1. CsAsF4 (space group C2): r2SCAN (remark: doubtful) orientationally averaged effective hole mass (harmonic average) 5.731 m_e
2. hafnium titanium silicide Hf2TiSi2 (space group C2/m, no. 12): r2SCAN formation energy per atom -0.72 eV/atom
3. Ga2Hf2O7 (space group C2/m): r2SCAN+rVV10 orientationally averaged effective hole mass (harmonic average) 1.719 m_e
4. AlGaIn2P3Sb (space group Pm, no. 6), under biaxial strain of +0.8% in the (001) plane: r2SCAN E_strain 1.490 meV per atom, average in-plane stress (tensile positive) 1.175 GPa
5. Ag-Zn compound AgZn5 (space group F-43m, no. 216): WC (remark: doubtful: it includes the strain energy of another functional's geometry) energy per atom referenced to the P-62m structure 75.97 meV per atom
6. C10H4Br2N4S4 (space group P21/c, no. 14), pressure: 3 GPa: HSE06+D3(BJ) (remark: without LO-TO splitting) top zone-centre optical mode 3289 cm-1
7. potassium titanium oxide K2Ti4O9 (space group C2/m, no. 12), uniaxial strain ∥ [010]: +2.4%: PBEsol V/N 13.3 Å3/atom
8. Rb-K-Cu-Bi compound RbK4CuBi2 (space group R-3m, no. 166): AM05 formation energy per atom -0.26 eV/atom